{"formula": "(001) ZrMnS3 surface", "sg": "P21/m", "case": "slab thickness = 14.4 Å", "xc": "optB86b-vdW", "DOS within ~0.2 eV of E_F [states/eV per atom]": 0.173, "spin polarization near the Fermi level [%]": 31.62, "highest spin magnetic moment among all atomic sites [Bohr magnetons]": 4.170}
{"formula": "(11-20) GaInTe surface", "sg": "P3m1", "case": "slab thickness = 10.4 Å", "xc": "TM", "DOS within ~0.2 eV of E_F [states/eV per atom]": 0.306}
{"formula": "SnGaPt4", "sg": "P4/mmm", "xc": "r²SCAN", "DOS within ~0.2 eV of E_F [states/eV per atom]": 0.337}
{"formula": "(010) SnNiAuIn surface", "sg": "C2/m", "case": "slab thickness = 10.3 Å", "xc": "HSE", "DOS within ~0.2 eV of E_F [states/eV per atom]": 0.373}
{"formula": "(110) Cu4Ni4Pd surface", "sg": "I4/mmm", "case": "slab thickness = 10.7 Å", "xc": "r²SCAN", "DOS within ~0.2 eV of E_F [states/eV per atom]": 0.806, "spin polarization near the Fermi level [%]": -53.74, "highest spin magnetic moment among all atomic sites [Bohr magnetons]": 0.896}
{"formula": "(110) GaIrRuCr surface", "sg": "F-43m", "case": "slab thickness = 4.2 Å", "xc": "BEEF-vdW", "remark": "not the ground state; doubtful", "DOS within ~0.2 eV of E_F [states/eV per atom]": 1.022}
{"formula": "(010) K2N2Cl surface", "sg": "C2/m", "case": "slab thickness = 12.6 Å", "xc": "LDA", "DOS within ~0.2 eV of E_F [states/eV per atom]": 0.561}
{"formula": "(11-20) RuLiO3 surface", "sg": "R-3c", "case": "slab thickness = 10.1 Å", "xc": "GGA-PBEsol", "DOS within ~0.2 eV of E_F [states/eV per atom]": 0.386}
{"formula": "Mn5Ge", "sg": "Cmmm", "case": "(100) surface, 3.7 Å film", "xc": "HSE", "DOS within ~0.2 eV of E_F [states/eV per atom]": 0.428, "spin polarization near the Fermi level [%]": -29.93, "highest spin magnetic moment among all atomic sites [Bohr magnetons]": 3.975}
{"formula": "(110) Ti2ZrC3 surface", "sg": "I4/mmm", "case": "slab thickness = 4.4 Å", "xc": "r²SCAN", "DOS within ~0.2 eV of E_F [states/eV per atom]": 0.169}
{"formula": "Mg2YAg", "case": "(110) film, about 7 Å thick, with Hg for the outermost Mg", "xc": "GGA-PBEsol", "DOS within ~0.2 eV of E_F [states/eV per atom]": 0.771}
{"formula": "(100) La3GeN surface", "sg": "P4/mbm", "case": "slab thickness = 7.0 Å", "xc": "HSE", "DOS within ~0.2 eV of E_F [states/eV per atom]": 1.011}